Computed values

With LDA, we obtain for a slab cut parallel to the (001) plane of PtMo (t_film ≈ 10 Å, surface ∥ parent {10-10}_hex) an a of 2.708 Å, a b-axis lattice constant of 4.437 Å, an avg. NN distance rNN of 2.670 Å and a distance between the outermost atomic planes of 7.822 Å.
Calculations on substitutional Zn on the Al site (Zn_Al) (site 1 of 3) in hexagonal HAl5O8 (space group P63mc, No. 186) (substitution level 1/10) with r2SCAN yield an a of 5.603 Å, a c-axis length of 8.821 Å, a mean dopant-site bond length (CN = 6) of 1.998 Å and a relative change in mean atomic volume of 1.784 %.